[r2SCAN+SOC] bcc Ta: calculated band gap = 0.00 eV [observed: band gap = 0 eV (a metal, no gap)]
[DFT-r2SCAN] Hf8Sn (I4/mmm): volume = 22.1 Å³ per atom
[DFT-PBEsol] ScHf2Co4Si4 (C2/m), neutral Hf vacancy, supercell size: 33 atoms, reference: pure elements (remark: doubtful: it relaxed to a cell whose proportions differ from the given one's by over 8%): defect formation energy = 4.61 eV
[DFT (LDA)] Bi2Se2Te (R3m), sheet, 2 monolayers (remark: doubtful): electron affinity = 4.58 eV